Relaxed structures from a DFT study of Ni substituting for Si at the coincidence interface of Si-terminated NiSi2(111) with Ta-terminated WC-type TaN(0001)

They can include metastable forms and reference structures, such as a clean host or a free molecule. Learned potentials proposed many of the starting structures, and made any amorphous part.

A slab (N36Ni36Si69Ta48, net moment 1.8 μB), relaxed in r2SCAN with the first 45 atoms held:
189
Lattice="9.52 3.2978 0 -7.616 6.5957 0 0 0 37.73" pbc="T T F"
N -1.901 5.497 13.609
N 4.792 1.668 13.718
N -0.963 2.733 13.705
N 0.956 4.913 13.718
N -4.764 6.067 13.705
N 5.685 6.612 13.718
N 0.023 7.691 13.705
N 0.003 0 13.788
N 1.926 2.192 13.76
N 6.664 3.868 13.76
N 3.811 4.398 13.818
N 2.843 7.133 13.76
Ta -2.244 3.912 15.079
Ta -0.357 5.992 15.079
Ta -3.102 6.586 15.079
Ta 6.405 2.235 15.177
Ta 0.641 3.232 15.177
Ta 4.386 7.726 15.177
Ta -1.255 1.158 15.26
Ta 3.573 2.709 15.299
Ta 5.392 5.036 15.299
Ta 2.468 5.448 15.299
Ta -5.982 7.107 15.26
Ta 1.534 8.226 15.26
Si 0.003 0 17.331
Si 5.538 3.339 17.341
Si 2.03 3.431 17.341
Si 3.864 6.423 17.341
Si -1.952 3.1 17.37
Si -3.952 6.74 17.37
Si 0.2 6.652 17.37
Ni -1.901 5.497 17.716
Ni 0.037 2.179 18.001
Ni -5.744 5.477 18.001
Ni 0.003 8.835 18.001
Ni 3.757 2.242 18.319
Ni 5.705 5.429 18.319
Ni 1.97 5.522 18.319
Si -3.797 4.417 18.76
Si -0.018 4.395 18.76
Si -1.888 7.679 18.76
Si 1.878 1.1 18.882
Si 7.633 4.373 18.882
Si 1.921 7.72 18.882
Si 3.811 4.398 19.055
Ta 1.588 0.552 6.509
Ta -1.267 1.099 6.509
Ta 6.35 2.201 6.506
Ta 3.493 2.751 6.511
Ta 0.638 3.298 6.506
Ta -2.219 3.847 6.5
Ta -5.076 4.398 6.506
Ta 5.396 4.947 6.511
Ta 2.543 5.497 6.511
Ta -0.313 6.048 6.5
Ta -3.172 6.598 6.5
Ta 1.59 8.246 6.509
N 0.003 0.001 7.983
N 4.762 1.654 7.977
N 1.908 2.199 7.982
N -0.948 2.747 7.976
N 6.666 3.85 7.982
N 3.811 4.398 7.986
N 0.958 4.946 7.977
N -1.901 5.498 7.968
N -4.76 6.047 7.976
N 5.712 6.595 7.977
N 2.858 7.145 7.982
N 0.004 7.698 7.976
Ta 1.588 0.551 9.402
Ta -1.267 1.099 9.402
Ta 6.35 2.202 9.396
Ta 3.494 2.751 9.406
Ta 0.639 3.297 9.396
Ta -2.22 3.847 9.383
Ta -5.077 4.398 9.397
Ta 5.395 4.947 9.406
Ta 2.543 5.496 9.406
Ta -0.312 6.047 9.383
Ta -3.172 6.599 9.383
Ta 1.59 8.246 9.402
N 4.764 1.659 10.845
N -0.948 2.742 10.843
N 0.962 4.942 10.845
N -1.901 5.497 10.819
N -4.764 6.049 10.843
N 5.706 6.593 10.845
N 0.008 7.701 10.843
N 0.003 0.001 10.862
N 1.912 2.198 10.859
N 6.666 3.853 10.859
N 3.811 4.398 10.869
N 2.855 7.143 10.859
Ta 1.588 0.554 12.315
Ta 6.357 2.21 12.296
Ta 3.499 2.755 12.328
Ta 0.643 3.287 12.296
Ta -2.226 3.841 12.256
Ta 8.251 4.394 12.315
Ta 5.39 4.949 12.328
Ta 2.543 5.489 12.328
Ta -0.304 6.044 12.256
Ta -3.174 6.607 12.256
Ta 4.433 7.697 12.296
Ta 1.593 8.245 12.315
Si -1.907 5.5 20.215
Si 0.005 2.202 20.355
Si -5.71 5.497 20.36
Si 0.009 8.797 20.36
Si 3.803 2.221 20.549
Si 1.927 5.496 20.546
Si 5.703 5.473 20.544
Ni -3.798 4.427 21.14
Ni -0.048 4.391 21.14
Ni 1.874 1.079 21.222
Ni 7.665 4.386 21.213
Ni -1.865 7.669 21.152
Ni 1.907 7.733 21.223
Ni 3.809 4.399 21.386
Si -1.916 3.301 21.977
Si 1.862 3.294 21.979
Si 5.75 3.28 21.98
Si -7.612 6.593 22.043
Si -3.793 6.595 21.95
Si 0.011 6.582 21.977
Si 3.819 6.63 22.003
Si -3.8 4.404 23.502
Si -0.03 4.399 23.501
Si 7.655 4.399 23.547
Si -1.876 7.678 23.512
Si 1.895 1.08 23.554
Si 3.81 4.402 23.643
Si 1.905 7.713 23.56
Ni -1.916 3.298 24.322
Ni 1.853 3.299 24.289
Ni 5.762 3.29 24.29
Ni -3.794 6.583 24.271
Ni 0.016 6.584 24.317
Ni 3.815 6.626 24.334
Ni -7.61 6.592 24.38
Si 3.809 2.2 24.993
Si -0.012 2.198 25.138
Si -5.694 5.51 25.142
Si -1.9 5.502 25.114
Si 1.91 5.493 25.122
Si 5.709 5.49 25.117
Si 0.01 8.78 25.142
Si 1.889 3.297 26.645
Si 5.728 3.292 26.645
Si -3.801 6.589 26.633
Si 0.014 0.005 26.715
Si -1.905 3.298 26.671
Si -0.004 6.598 26.679
Si 3.813 6.597 26.692
Ni 3.806 2.199 27.195
Ni -1.899 5.506 27.434
Ni 1.922 5.489 27.439
Ni 5.703 5.489 27.435
Ni -0.001 2.196 27.455
Ni -5.699 5.517 27.46
Ni -0.009 8.778 27.459
Si -3.803 4.411 28.223
Si 0.013 4.394 28.223
Si 7.599 4.386 28.226
Si 1.91 7.696 28.236
Si 2.015 1.173 28.309
Si 3.811 4.264 28.302
Si -2.024 7.759 28.306
Ni 3.806 2.197 29.651
Si -0.048 2.159 29.815
Si -5.727 5.486 29.821
Si -1.846 5.474 29.805
Si 1.908 5.518 29.811
Si 5.703 5.551 29.805
Si 0.02 8.773 29.82
Ni 0.051 4.341 30.491
Ni 7.54 4.377 30.492
Ni -3.779 4.463 30.489
Ni 1.908 7.692 30.521
Ni 1.785 1.034 30.579
Ni 3.811 4.529 30.57
Ni -1.792 7.622 30.575
Si 2.035 3.221 31.005
Si 5.576 3.22 31.004
Si -3.809 6.746 31.009
Si -1.903 3.296 31.219
Si 9.45 3.292 31.255
Si 0.039 6.54 31.256
Si 3.839 6.655 31.252
